With vdW-DF-cx, we obtain for Pb₃InLa₆ (space group Pmm2, #25) (remark: doubtful) a density of states N(E) averaged over approximately E_F ± 0.2 eV of 1.142 states/eV per atom.

With AM05, we obtain for GaAgZr₂ (space group P4/mmm, #123) a density of states N(E) averaged over approximately E_F ± 0.2 eV of 0.818 states/eV per atom and an avg. Fermi velocity v_F of 3.864 10⁵ m/s.

Calculations on Cd₂Lu (space group P6/mmm, #191) with DFT-PBEsol yield a density of states N(E) averaged over approximately E_F ± 0.2 eV of 0.590 states/eV per atom, an avg. Fermi velocity v_F of 6.559 10⁵ m/s, a ħω_p (directional average) of 5.970 eV, an intraband plasma energy for polarisation parallel to the basal plane of 5.311 eV, an ω_p ∥ c of 7.105 eV and an orientationally averaged ρλ figure of merit of 10.19 10⁻¹⁶ Ω m².

Calculations on AlAgPd₂ (space group P4/mmm, #123) with DFT-r2SCAN yield a density of states N(E) averaged over approximately E_F ± 0.2 eV of 0.278 states/eV per atom, an avg. Fermi velocity v_F of 8.965 10⁵ m/s, a VRH shear modulus G of 52.48 GPa, a polycrystalline Young's modulus (Hill) of 140.8 GPa, an elastic stiffness c11 of 217.4 GPa and an elastic stiffness c12 of 103.2 GPa.